Computed values

compound	system	functional	remark	transition level (4+/3+) above Ev [eV]	transition level (4+/3+) below Ec [eV]	transition level (3+/+) above Ev [eV]	transition level (3+/+) below Ec [eV]	donor level (+/0) above Ev [eV]	donor level (+/0) below Ec [eV]
cubic CeO₂	Fe replacing Ce	r2SCAN with HSE06 band edges	further charges may be stable	0.58	2.93	1.12	2.39	1.16	2.35